| formula | space group | case | method | result |
|---|---|---|---|---|
| GdY2Cd3 | No. 123 | - | r2SCAN | atomic volume 26 Å^3/atom |
| K2ZnO2 | Ibam | (101) surface | r2SCAN+rVV10 | surface energy σ 0.6 J m-2 |
| In2O3: In2O3 with 1 Ga, 1 O and 1 H added, and 1 In removed, in charge state +1, structure 41832c | - | - | r2SCAN | E_rel (start = 0) -0.47 eV |
| Ba3Lu2O5Se | No. 123 | - | r2SCAN, of the electrons alone | RI 2.108; linear birefringence 0.028 |
| Mo2O5Cl2 | No. 2 | - | r2SCAN+D4 | calculated band gap of the free-standing monolayer 1.91 eV |
| Cs3SbTe4 | No. 1 | - | HSE06 | calculated minimum vertical gap between the valence and conduction bands 1.89 eV |
| Sr2CuNiN2 | Pmmm | (001) surface, no spin | r2SCAN | surface energy σ 1.2 J m-2 |
| aluminum-doped 4H-SiC with a doping concentration of 10^17.5 cm⁻³, grown at 1880 °C and anion share 1 | - | - | HSE06 defect energies in mass action | log₁₀(p/cm⁻³) 16.71; log10 of the compensating charge density in cm⁻³ 12.59; log10 of the solubility limit in cm⁻³ 19.92; dopant supersaturation -1.70 eV |
| Pd4P | No. 114 | (101) surface | r2SCAN | surface energy σ 1.5 J m-2 |
| Pa2O5 | No. 15 | (11-1) surface | PBE | surface energy σ 0.6 J m-2 |
| Li2PtSb | F-43m | - | r2SCAN+rVV10 | E_f -0.7 eV per atom |
| CdGeI | No. 164 | - | DD-r2SCANH with spin-orbit coupling | excess of the smallest direct bandgap over the fundamental bandgap at the DD-r2SCANH level 0.00 eV |
| CaCo2O4 | P21/m | ion: Ca, by: vacancy, directions: 1 | r2SCAN (on a learned potential's structures, which DFT didn't relax again where its forces were small, with any size correction from that potential's own relaxations) | Ca migration energy Em (vacancy mechanism) 0.38 eV |
| LiSrAsS4 | I-4 | - | HSE06 | calculated energy gap 2.1 eV |
| Na2Lu8Au9 | No. 139 | - | r2SCAN+rVV10 | magnetic moment 0.0 μB per atom |
| WSe2 grown at 1000 °C (anion share 0.6) with Ta at a doping level of 10^20.65 cm⁻³ | - | - | HSE06 defect energies with mass action | log₁₀(p/cm⁻³) 20.65; dopant supersaturation -0.172 eV |